Calculated properties

Formula  Space group  System  Method  Remark  Result
polar orthorhombic (Pca21) ZrO₂  -  (011) thin film under 0% biaxial strain  r²SCAN+rVV10  -  mean polar shift of the anions from ideal fluorite positions 0.288 Å; mean in-plane stress (tensile positive) -0.1 GPa
O interstitial near the HfO₂–Si(001) interface  -  7.1 Å into the amorphous HfO2 from interface 2, the lower (001) face of Si against HfO2, bonded to 2 Hf + 1 O at charge 0, bonded to 3 Hf at charge -2  HSE06 hybrid DFT  one site in one model  net magnetic moment (spin only) in charge state 0 0.00 μ_B; d_min of the O atom (bond to O, q = 0) 1.417 Å; Q(O) from IAO analysis, charge state 0 -0.39 e
CF₂ on α-quartz SiO₂(101̄0) bearing 7.6 vicinal silanols per nm²  -  associative (non-dissociative) adsorption at 0.76 nm⁻²  r²SCAN+rVV10  at best metastable, as a reacted form is lower in r2SCAN+rVV10  deformation energy of the surface 0.18 eV; adsorbate distortion energy 0.01 eV; adsorbate-surface interaction energy E_int at the adsorbed geometry -0.67 eV; dispersion component of the adsorption energy from the nonlocal correlation functional -0.13 eV; ΔZPE_ads 0.06 eV; harmonic wavenumber of the highest-frequency adsorbate mode 1269 cm⁻¹
bare β-Ga2O3(010)  -  surface Ga atom (bonded to 3 O, and to C of the adsorbate; 0.1 Å above the adsorbate-free surface's top heavy atom; one of 2 alike) beside reacted AlMe3 (split into C2H6Al (on Ga and O) and CH3 (on Ga)), coverage 0.73 per nm²  r²SCAN+rVV10  the surface is metastable, as it has a lower form; other products may be lower  length of the shortest gallium–oxygen bond 1.86 Å; longest Ga–O bond length 1.95 Å; r(Ga_surf–C_ads) 1.95 Å
monoclinic HfO2  P21/c  W on Hf's site  HSE06 hybrid DFT  spin-orbit coupling matters here, and is left out; less sure for a partly filled d or f shell; the host's gap may be too narrow  (-/3-) level relative to the valence band maximum 5.40 eV; (-/3-) level's depth below the conduction band minimum 0.32 eV
antiferroelectric ZrPbO₃  -  substitutional Au on the Pb site (Au_Pb), 4h site, CN = 8 (O), d_avg = 2.73 Å  r²SCAN with HSE06 band edges  such peaks were too low in GaN; this method missed its lab check on levels  free-to-bound emission peak (radiative hole capture, initial q = -3) 1.26 eV
β-Si₃N₄(101̄0) covered with NH₂ (4.5 nm⁻²) and NH (4.5 nm⁻²)  -  band of the N-H stretch of weakly hydrogen-bonded NH bonded to two Si (3 modes per cell) at the reacting site after the step N-H* + HfCl4 → N-HfCl3* + HCl, 1.3 nm² per periodic cell  GGA-PBEsol  not checked against measurements; the product may have lower forms  infrared intensity I⊥ (per cell, field perpendicular to the surface plane) 150 km/mol
m-WO₃(001)-supported Mo_4 cluster (bare support)  -  most stable configuration found, no reaction with the surface  GGA-PBEsol  the same calculation in r2SCAN+rVV10 missed its lab check; an atom lies within the surface; may include a change of the surface itself; includes a change of depth between the clusters; rests on an intact structure that is metastable against reacting with the surface  reaction energy for cluster(N) → cluster(N−1) + isolated adatom, all adsorbed -0.45 eV
amorphous InGaZnO_x (In/Ga/Zn molar ratio 4/1/1)  -  O atom (of a hydroxyl; neighbours In at 2.20 Å (which has 6 O), In at 2.21 Å (6 O), In at 2.38 Å (5 O); H at 0.967 Å; 0.97 Å from the defect) at interstitial H (charge +1; as a hydroxyl; nearest metals In at 2.6 Å, In at 2.7 Å, In at 2.7 Å, In at 3.0 Å and In at 3.1 Å), broadened by 1 eV, energy scale aligned to the experimental peak of ZnO  r²SCAN with half a core hole  such values missed their lab check; a learned potential made the glass  X-ray absorption onset E_onset at the O K edge (0.25 Mb criterion) 533.70 eV; spectral centroid Ec of the oxygen K-edge absorption in the range 528 to 548 eV 539.55 eV; photon energy of the 1st of 2 absorption maxima at the oxygen K edge 535.6 eV; O K-edge absorption peak energy (2nd of 2 peaks) 540.9 eV
otherwise H-covered Si(110)  -  band of the antisymmetric C-H stretch of CH3 bonded to Ge (2 modes per cell) at the reacting site before the step CH3* + H* → CH4(g) (at two bonded surface atoms (Ge-CH3 and Ge-H)), 1.3 nm² cell  r²SCAN+rVV10  -  intensity-weighted band center in the harmonic approximation 3135 cm⁻¹; band position with Morse anharmonic correction 3007 cm⁻¹; harmonic band position after H → D exchange 2322 cm⁻¹
amorphous Ga-Zn oxide (Ga:Zn = 1:5)  -  Zn atom (bonded to 4 O at 1.92 to 2.05 Å) (the higher in coupling of 2 such), defect-free, quenched sample 6  r²SCAN with semicore states  such values missed their lab check; a learned potential made the glass  ⁶⁷Zn NMR quadrupolar coupling parameter C_Q 19.6 MHz
gaseous MgH(NiPr2)  -  name: (diisopropylamido)hydridomagnesium  binary-encounter-Bethe (BEB) theory on Hartree-Fock orbitals with an ωB97M-V threshold  not checked against measurements  electron ionization (EI) cross-section peak energy 72 eV
WSi₂  I4/mmm  W monovacancy (V_W)  r2SCAN meta-GGA  this method missed its lab check on diffusion in compounds; uses lower magnetic states in which it wasn't relaxed; may not be converged with the cell's size  activation enthalpy of diffusion perpendicular to c, ΔHf + ΔHm, at stoichiometry and 300 °C 8.34 eV; c-axis diffusion activation energy Q, E_f + Em, stoichiometric composition at 300 °C 9.94 eV
InGaZnO₄ in the amorphous state  -  one Ar atom, lowest-energy site in one cell, centered 2.09 Å from the nearest atom of the pristine glass, shortest contact Ar–Zn 2.49 Å  rev-vdW-DF2 on r²SCAN+rVV10 geometries  not checked against measurements; a learned potential made the glass; bonds of the glass change  E_sol (vs. free gas, < 0 if bound) 1.51 eV
the reaction Si2Cl6* → SiCl2SiCl3* + Cl* on Si-terminated NiSi2(111) precovered with 7.8 Cl per nm²  -  1.15 nm² cell  harmonic transition-state theory on rev-vdW-DF2  this method missed its lab check on clean surfaces' barriers; the surface itself rearranges; the layer rearranges into a higher form than its reference, and a lower one may exist; the saddle is mainly another motion than the bond's breaking; may be too fast, as any rise to the separated fragments isn't counted  log10 kf(200 °C) in s⁻¹ -20.0; log10 kf(300 °C) in s⁻¹ -14.4; log10 kf(400 °C) in s⁻¹ -10.4; log10 of the unblocked reaction probability per gas-surface encounter at 300 °C (no blocking by the layer) -28.9
cubic Y2O3  Ia-3  F migration by the vacancy mechanism, path: the lowest for long-range travel, on O's site, paired with a vacancy of O, charge +3  HSE06 hybrid DFT  the pair may not be bound; a rival form or path lies close; not checked against measurements  lowest principal component of the activation elastic dipole tensor, transition state minus the orientation average of the ground state (positive if the crystal expands) -1.5 eV; intermediate principal component of the activation elastic dipole, saddle point minus orientation-averaged ground state (positive if it expands the crystal) 3.9 eV; maximum eigenvalue of the elastic dipole difference P_saddle − ⟨Pgs⟩, with ⟨ ⟩ the average over orientations (positive = expansive) 7.0 eV